Simulation summary

bare W(110), reaction PhPO3H2 → C6H6O3P* + H* (by O-H scission; PhPO3H2 = phenylphosphonic acid), 1.13 nm² cell | r2SCAN+rVV10 | Bader charge on the reacting W atom in the transition state 0.05 e | Bader charge on the reacting O atom in the transition state -1.42 e | Bader charge on the reacting H atom in the transition state 0.29 e
bare WC(0001), ending in W, reaction SiMe3(NMe2) → SiMe3* + NMe2* (SiMe3(NMe2) = (dimethylamino)trimethylsilane), 0.88 nm² supercell | r2SCAN+rVV10 (remark: an unconfirmed saddle) | Bader charge on the reacting W atom in the transition state 1.00 e | Bader charge on the reacting Si atom in the transition state 2.53 e | Bader charge on the reacting N atom in the transition state -1.45 e
a-SiO2 with an OH site density of 4.1 sites/nm², reaction O-H* + WF6 → O-WF5* + HF at a full inhibitor layer of bis(dimethylamino)dimethylsilane (bound by SiMe2(NMe2)2 + H* → SiC4H12N* + C2H7N; 2.1 per nm²), 1.45 nm² supercell | r2SCAN+rVV10 (remark: one patch of a glass that a learned potential made; the slab has a lower form) | Bader charge on the reacting W atom in the transition state 3.44 e | Bader charge on the reacting F atom in the transition state -0.71 e
clean (100) surface of TiN, reaction WF6 → WF5* + F*, 1.16 nm² supercell | r2SCAN+rVV10 | Bader charge on the reacting W atom in the transition state 2.53 e | Bader charge on the reacting F atom in the transition state -0.73 e
amorphous WO3 with 4.1 OH/nm² (model of the native oxide on W), reaction HfCp(NMe2)3 → Hf(C5H5)(NMe2)2* + NMe2* (HfCp(NMe2)3 = (cyclopentadienyl)tris(dimethylamido)hafnium), 1.46 nm² supercell | r2SCAN+rVV10 (remark: one patch of a glass that a learned potential made) | Bader charge on the reacting W atom in the transition state 3.03 e | Bader charge on the reacting O atom in the transition state -1.12 e | Bader charge on the reacting Hf atom in the transition state 2.40 e | Bader charge on the reacting N atom in the transition state -1.24 e